Computed values

## C10H20Cl3NbO2 (P-1, #2)
r2SCAN+rVV10 shifted to the HSE06 gap results
E_onset (direct absorption, α = 1/μm): 4.16 eV
theoretical energy difference ΔE (absorption onset minus band gap): 0.78 eV
E_onset (direct absorption, α = 10/μm): 4.98 eV
direct contribution to the absorption coefficient at 589 nm: 0.00 per μm
ideal solar cell efficiency for a 0.5 μm thick absorber with direct absorption only: 0.2 %